Simulation summary

[AM05] LaAg (space group No. 221), constrained to the LaHg lattice: density of states within about 0.2 eV of the Fermi energy = 1.092 states/eV per atom, ⟨v_F⟩ = 4.265 10⁵ m/s
[PBE+D3(BJ)] NbWSSe3 (space group No. 156), biaxial ε_∥ = +0.5%, (0001) plane: density of states within about 0.2 eV of the Fermi energy = 0.453 states/eV per atom
[r²SCAN+rVV10] WTiSSe3 (space group P3m1), -1.5% biaxial strain in the (0001) plane: density of states within about 0.2 eV of the Fermi energy = 0.138 states/eV per atom
[PBEsol] Ga3N2As (space group P3m1): density of states within about 0.2 eV of the Fermi energy = 0.141 states/eV per atom